DFT results

According to RPBE on rescaled r2SCAN geometries, (100) cleavage through a layer of substitutional Ta on Mo sites in Mo in Im-3m, No. 229 (tantalum sheet concentration 2.52/nm², equivalent to 1 in every 4 primitive planar cells, neutral supercell, split at an interlayer distance of 1.58 Å) (remark: not checked against measurements; may be of another magnetic state) has a rigid ΔW_sep per Ta atom (doped minus pure crystal) of 0.17 eV, a rigid-block cohesive strength estimated at the separation of maximum traction in r2SCAN of 37.5 GPa and a relative change in cohesive strength vs. the pure crystal (estimated at the r2SCAN peak-stress separation) of 1.0 %.